RPBE predicts that Nb transport along the (10-12)/[1-210] symmetric tilt grain boundary in hexagonal close-packed Ru (remark: the same calculation in r2SCAN missed its lab check) has a relative stability of substitutional Nb (energy above the lowest-energy Nb state there) of 0.00 eV and an energy difference between the substitutional Nb–vacancy pair on Ru sites and the most stable state of Nb there of 1.41 eV.
GGA-PBEsol predicts that intergranular diffusion of niobium along the Σ3(111)[1-10] symmetrical tilt boundary of bcc molybdenum (remark: the same calculation in r2SCAN missed its lab check) has a relative stability of substitutional Nb (energy above the lowest-energy Nb state there) of 0.00 eV, an energy difference between the substitutional Nb–vacancy pair on Mo sites and the most stable state of Nb there of 0.82 eV and a relative energy of the Nb interstitial or interstitialcy, referenced to the most stable Nb state there of 0.95 eV.